Simulation summary

Formula & System & Method & Result \\
\hline
homogeneous gas reaction in which RuOF$_4$ and AlI$_3$ swap ligands to yield RuOF$_3$I and AlFI$_2$ & - & ωB97X-D3(BJ) & first reactant's reacting Ru–F bond length 1.83 angstrom; MBO of the reacting Ru–F bond in reactant 1 0.83; q(Ru) (Hirshfeld, reactant 1) 1.00 e; length of the reacting Al–I bond in the second reactant 2.43 angstrom; second-reactant Mayer bond order for the Al–I bond that undergoes reaction 1.29; charge on the aluminum centre in the second reactant by Hirshfeld partitioning 0.35 e \\
complex of RuOF$_3$ with GeH$_3$F produced in the gas-phase abstraction reaction between RuOF$_4$ and GeH$_3$ & doublet state & ωB97X-D3(BJ) & interatomic distance R(Ru-F) for the bond cleaved during the reaction 2.18 angstrom; MBO(Ru–F) for the bond broken during the reaction 0.25; Ge–F separation for the bond created by the reaction 1.81 angstrom; Mayer bond order of the Ge–F bond formed in the reaction 0.67 \\